DFT results

According to SCAN+rVV10, Y₃AlN₄ (space group #166) has a theoretical bandgap of 0.76 eV.